{"formula": "SiH2(NEt2)2 adsorbed on bare α-quartz SiO2(0001), closed by siloxane bridges", "case": "coverage 0.70 per nm², intact", "xc": "r2SCAN+rVV10", "remark": "not checked against measurements", "adsorption energy (negative if bound) [eV]": -0.57}
{"formula": "Cu(s)", "sg": "Fm-3m", "case": "etch reaction Cu(s) + Hhfac(g) + PMe3(g) → Cu(hfac)(PMe3)(g) + 0.5 H2(g)", "xc": "RPBE//r2SCAN+rVV10", "remark": "only r2SCAN+rVV10 has a lab check's verdict", "overall reaction energy per atom removed [eV]": -0.15}
{"formula": "gaseous IrCp(CO)", "case": "name: carbonyl(cyclopentadienyl)iridium", "xc": "binary-encounter-Bethe (BEB) theory on Hartree-Fock orbitals with an ωB97M-V threshold", "remark": "not checked against measurements; Hartree-Fock's electronic state may differ from DFT's; a ground state's spin is unsure", "electron-impact ionization rate coefficient (Maxwellian electrons, kT = 2 eV) [m³/s]": 9.6e-16, "electron-impact ionization rate coefficient (Maxwellian electrons, kT = 3 eV) [m³/s]": 5.5e-15, "electron-impact ionization rate coefficient (Maxwellian electrons, kT = 5 eV) [m³/s]": 2.9e-14, "electron-impact ionization rate coefficient (Maxwellian electrons, kT = 10 eV) [m³/s]": 1.3e-13}
{"formula": "the gas-phase dissociation c-Si5H10⁻ → H9Si5⁻ (SMILES [SiH]1[SiH2][SiH2][SiH2][SiH2]1) + H", "case": "parent molecule: cyclopentasilane", "xc": "ωB97M-V//ωB97X-D3(BJ)", "remark": "not checked against measurements", "dissociation energy at 0 K [eV]": 1.46}
{"formula": "In-Ga-Zn oxide (amorphous, 4:1:1 metal atomic ratio)", "case": "12 Zn atoms, defect-free, quenched sample 2", "xc": "r2SCAN meta-GGA", "remark": "not checked against measurements; a learned potential made the glass", "standard deviation over atoms of the initial-state Zn 1s shift [eV]": 0.30, "lowest initial-state Zn 1s binding-energy shift (relative to their mean) [eV]": -0.41, "highest initial-state Zn 1s binding-energy shift (relative to their mean) [eV]": 0.73}
{"formula": "cubic yttrium sesquioxide", "case": "sodium hopping between interstitial positions, path: the lowest for long-range travel, charge +1", "xc": "HSE06 hybrid DFT", "remark": "a rival form or path lies close; not checked against measurements", "lowest principal value of the saddle's elastic dipole less the ground state's orientation average (positive if it expands the crystal) [eV]": -3.2, "middle principal value of the saddle's elastic dipole less the ground state's orientation average (positive if it expands the crystal) [eV]": 6.5, "highest principal value of the saddle's elastic dipole less the ground state's orientation average (positive if it expands the crystal) [eV]": 7.4}
{"formula": "BiH3⁻(g) → BiH2(g) + H⁻(g)", "xc": "ωB97M-V//ωB97X-D3(BJ)", "remark": "not checked against measurements; the ion is at best metastable", "dissociation energy at 0 K [eV]": 1.33}
{"formula": "In-Ga-Zn oxide (amorphous, 2:2:1 metal atomic ratio)", "case": "O atom (bonded to 1 In, 2 Ga and 1 Zn; to 1 In and 2 Zn without the defect; 3.46 Å from the defect) at interstitial H (charge -1; as a hydroxyl; nearest metals In at 2.5 Å, Zn at 2.5 Å, In at 2.9 Å, Zn at 3.0 Å and In at 3.2 Å)", "xc": "r2SCAN meta-GGA", "remark": "such values missed their lab check; a learned potential made the glass; metals trap two of the electrons, and in HSE06 such forms are almost never as stable as charge +1; includes a lasting rearrangement of the glass", "quadrupole coupling C_Q of ¹⁷O [MHz]": 3.06, "field-gradient asymmetry η": 0.84}